{"compound": "orthorhombic Ba2La2Se5", "space_group": "Cmce", "method": "r²SCAN", "high-frequency dielectric constant ε∞ (r2SCAN)": 6.42}
{"compound": "Cs2PtC2", "space_group": "P-3m1", "method": "r²SCAN", "high-frequency dielectric constant ε∞ (r2SCAN)": 6.25}
{"compound": "paraelectric LN", "space_group": "R-3c", "method": "r²SCAN", "high-frequency dielectric constant ε∞ (r2SCAN)": 5.73, "measured": "LiNbO3 (R3c): electronic permittivity 4.5 (single crystal, at 1060 nm, square of refractive index at 1.06 um)"}
{"compound": "orthorhombic BaCdSe2", "space_group": "Pnma", "method": "r²SCAN", "high-frequency dielectric constant ε∞ (r2SCAN)": 6.23}
{"compound": "rhombohedral Sr6ScAl(BO3)6", "space_group": "R-3", "method": "r²SCAN", "high-frequency dielectric constant ε∞ (r2SCAN)": 3.07}
{"compound": "orthorhombic BaLaGa3O7", "space_group": "Cmm2", "method": "r²SCAN", "high-frequency dielectric constant ε∞ (r2SCAN)": 3.46}
{"compound": "wurtz-kesterite CZSiS", "method": "r²SCAN", "high-frequency dielectric constant ε∞ (r2SCAN)": 6.76}
{"compound": "monoclinic SnBr4 (stannic bromide)", "space_group": "P21/c", "method": "r²SCAN", "high-frequency dielectric constant ε∞ (r2SCAN)": 3.31}
{"compound": "Se", "space_group": "R-3", "method": "r²SCAN", "high-frequency dielectric constant ε∞ (r2SCAN)": 9.82, "measured": "Se (amorphous): electronic permittivity 5.95 (square of refractive index)"}
{"compound": "tetragonal ZnGa2GeN4", "space_group": "I-42m", "method": "r²SCAN", "high-frequency dielectric constant ε∞ (r2SCAN)": 5.59}
{"compound": "orthorhombic AgCdInSe3", "space_group": "C2221", "method": "r²SCAN", "high-frequency dielectric constant ε∞ (r2SCAN)": 7.71}
{"compound": "monoclinic BiCuO2", "space_group": "P21/m", "method": "r²SCAN", "high-frequency dielectric constant ε∞ (r2SCAN)": 6.58}
{"compound": "Mg2ZrO4", "space_group": "Imma", "method": "r²SCAN", "high-frequency dielectric constant ε∞ (r2SCAN)": 3.44}
{"compound": "RbHf2(AsO4)3", "space_group": "R-3c", "method": "r²SCAN", "high-frequency dielectric constant ε∞ (r2SCAN)": 2.96}
{"compound": "tetragonal AuI (gold monoiodide)", "space_group": "P42/ncm", "method": "r²SCAN", "high-frequency dielectric constant ε∞ (r2SCAN)": 6.58}
{"compound": "Ag3CuS2", "space_group": "I41/a", "method": "r²SCAN", "high-frequency dielectric constant ε∞ (r2SCAN)": 8.74}
{"compound": "triclinic LaCuW2O8", "space_group": "P-1", "method": "r²SCAN", "high-frequency dielectric constant ε∞ (r2SCAN)": 4.91}
{"compound": "CsCuZrS3", "space_group": "Cmcm", "method": "r²SCAN", "high-frequency dielectric constant ε∞ (r2SCAN)": 7.00}
{"compound": "rhombohedral NaBiS2 (sodium bismuth disulfide)", "space_group": "R-3m", "method": "r²SCAN", "high-frequency dielectric constant ε∞ (r2SCAN)": 7.69}
{"compound": "Zn3BeS4", "space_group": "R3m", "method": "r²SCAN", "high-frequency dielectric constant ε∞ (r2SCAN)": 5.30}
{"compound": "monoclinic LaCO", "space_group": "C2/m", "method": "r²SCAN", "high-frequency dielectric constant ε∞ (r2SCAN)": 4.37}
{"compound": "CdHfO3", "space_group": "R-3", "method": "r²SCAN", "high-frequency dielectric constant ε∞ (r2SCAN)": 4.29}
{"compound": "monoclinic Al2Ge2O7", "space_group": "P21/c", "method": "r²SCAN", "high-frequency dielectric constant ε∞ (r2SCAN)": 3.03}
{"compound": "LiInS2", "space_group": "Pna21", "method": "r²SCAN", "high-frequency dielectric constant ε∞ (r2SCAN)": 4.58}